First-principles data

Ag4Au3In (space group Immm, #71) by DFT (r2SCAN) → Fermi-level density of states 0.24 per eV per atom